First-principles data

| formula | symmetry | case | method | remark | result |
|---|---|---|---|---|---|
| α-cristobalite SiO2(101) surface with 4.9 single silanol groups per nm² | - | band of the symmetric N-C stretch of CH3 bonded to N (mixed with the rock of CH3 bonded to N; one mode per cell) at the reacting site after the step O-H* + Mo(NtBu)2(NMe2)2 → O-Mo(NtBu)2(NMe2)* + HNMe2, 1.6 nm² cell | rev-vdW-DF2 | such values missed their lab check in r2SCAN+rVV10; the product may have lower forms | harmonic vibrational wavenumber ν̃ 954 cm^-1 |
| Si | - | Be_Si, charge -1, C3v but nearly Td symmetry, local vibrational mode: the highest of 2, mainly a stretch of Si-Be, degenerate | PBEsol at r2SCAN's lattice | - | ω_harm (64-site cell) 578 cm^-1 |
| wurtzite GaN | P63mc | Mg on Ga's site next to Sc on Ga's site, charge -1, Cs symmetry, local vibrational mode: the highest of 3, in a phonon gap | RPBE at r2SCAN's lattice | its lab check passed, but had no case like this | ω_harm 375 cm^-1 |
| (0001)-oriented β-Si3N4 with 6.0 NH2 and 6.0 NH surface species per nm² | - | band of the rock of CH3 bonded to N (the 2nd highest in wavenumber of 3 such; 2 modes per cell) at the reacting site after the step N-H* + SiMe2(NMe2)2 → N-SiMe(NMe2)2* + CH4, 1.5 nm² cell | r2SCAN+rVV10 | such values missed their lab check in r2SCAN+rVV10; the product may have lower forms | harmonic freq. (intensity-weighted avg.) 1163 cm^-1; harmonic frequency with H replaced by D 932 cm^-1 |
| OH-covered monoclinic HfO2(-111) (2.3 terminal OH nm⁻², 2.3 bridging OH nm⁻²) | - | band of the O-H stretch of OH bonded to two Hf (one mode per cell) at the reacting site before the step O-HfCl3* + H2O → O-HfCl2(OH)* + HCl (earlier: HfCl4 binds at O-H and loses Cl as HCl), 1.3 nm² cell | r2SCAN+rVV10 | such values missed their lab check in r2SCAN+rVV10 | harmonic vibrational wavenumber ν̃ 3787 cm^-1; Morse-estimated fundamental ν_01 3598 cm^-1; harmonic frequency with H replaced by D 2756 cm^-1 |
| HfZrO4 | #7 | Ta_Hf-H_i complex, polar orthorhombic phase, Hf and Zr in alternate (001) planes, charge -2, C1 symmetry, local vibrational mode: the 2nd highest of 3 | RPBE at r2SCAN's lattice | - | ω_harm 1312 cm^-1 |
| Ge(111), with one H on each top Ge atom | - | band of the bend of GeH bonded to three Ge (18 modes per cell), 1.2 nm² cell | rev-vdW-DF2 | - | harmonic freq. (intensity-weighted avg.) 533 cm^-1 |
| 4H-SiC | - | As_Si-O_i complex, 4H polytype, charge -1, Cs symmetry, local vibrational mode: the only one, mostly of atoms other than the defect's O, in a phonon gap | DFT-r2SCAN | its lab check passed, but had no case like this | ω_harm 644 cm^-1 |
| α-Al2O3 | - | H_i-O_i complex, charge +1, C1 symmetry, local vibrational mode: the 2nd highest of 4, a bend or wag of H across its bond to O | DFT-r2SCAN | - | ω_harm 1576 cm^-1; harmonic frequency calculated in the 80-atom host supercell with one k-point 1585 cm^-1; harmonic frequency with the defect's H replaced by D 1130 cm^-1 |
| AlN(10-10) surface with each top-layer Al capped by one NH2 and each top-layer N by one H | - | band of the rock of NH2 bonded to Al (mixed with the Al-N stretch of NH2 bonded to Al; 6 modes per cell) at the reacting site before the step N-H* + MoO2Cl2 → N-MoO2Cl* + HCl, 0.9 nm² cell | rev-vdW-DF2 | - | harmonic freq. (intensity-weighted avg.) 728 cm^-1 |
| zinc-blende SiGe | F-43m | interstitial C, an ordered alloy, charge +1, C2v symmetry, local vibrational mode: the 2nd highest of 4, mainly a stretch of Ge-C | RPBE at r2SCAN's lattice | - | harmonic frequency calculated in the 64-atom host supercell with one k-point 682 cm^-1 |
| Ru(0001) (clean) | - | band of the up-and-down vibration of H bonded to three Ru (one mode per cell) at the reacting site before the step F* + H* → HF (earlier: HF dissociates at a bond to H), 1.0 nm² cell | DFT-PBEsol | such values missed their lab check in r2SCAN+rVV10 | harmonic vibrational wavenumber ν̃ 1129 cm^-1 |